DFT (r2SCAN) run on ScZr₃Sn₂ [P-4m2] finished: density of states N(E) averaged over approximately E_F ± 0.4 eV = 0.808 states/eV per atom
DFT (LDA) run on CsCl-type uranium arsenide finished: density of states N(E) averaged over approximately E_F ± 0.4 eV = 2.562 states/eV per atom, spin polarisation near the Fermi level = 70.85 %, maximum spin magnetic moment on a single atom = 2.042 Bohr magnetons; vs experiment: UAs (NaCl type, Fm-3m): ordered moment 2.2 μB (for U, low-temperature f1A magnetic phase, neutron diffraction)
hybrid DFT (HSE06) run on ScZr₂Fe [Pnma] finished: density of states N(E) averaged over approximately E_F ± 0.4 eV = 0.764 states/eV per atom
SG4 run on niobium monosulfide (NbS) [P-3m1], niobium-site titanium, 1 of 18 replaced finished: density of states N(E) averaged over approximately E_F ± 0.4 eV = 0.602 states/eV per atom